Computed values

With PBE, we obtain for Co3 Fe1 Zr8 (space group No. 21) a volume of 18.6 Å³/atom. Calculations on InAl5 (space group P2/m) (on the lattice of CdAl5) with PBE (remark: doubtful: the k-mesh, or the interpolation on it, may be too coarse) yield a density of states within about 0.2 eV of the Fermi level of 0.392 states/eV per atom. Calculations on hexagonal close-packed Os (ε_[11-20] = +2%, uniaxial) with PBEsol yield a density of states within about 0.2 eV of the Fermi level of 0.579 states/eV per atom, a mean Fermi velocity of 7.874 10⁵ m/s, an energy relative to the unstrained cell of 10.66 meV/atom and a uniaxial stress, positive in tension of 12.17 GPa. Calculations on a sheet of TiSeTe (-1% uniaxial strain along a shortest lattice vector) with MACE-MPA-0 (machine-learned potential) yield an energy relative to the unstrained cell of 0.607 meV/atom and a uniaxial stress, positive in tension of -0.495 N/m. With BLYP, we obtain for Cd1 O6 V2 (space group No. 12) (remark: doubtful) a hole mass (harmonic mean over directions) of 2.584 m_e. With PBEsol, we obtain for Ca1 Hf2 O6 Pb1 (space group No. 25) (remark: doubtful) an electron effective mass of 0.87 m_e. With LDA, we obtain for PdIn (space group Pm-3m) (-3% uniaxial strain along [110], other dimensions held) a density of states within about 0.2 eV of the Fermi level of 0.335 states/eV per atom and a mean Fermi velocity of 10.65 10⁵ m/s. Calculations on Al1 Ba2 O6 Ta1 (space group No. 123) with MACE-MPA-0 (machine-learned potential) yield a bulk modulus of 148 GPa.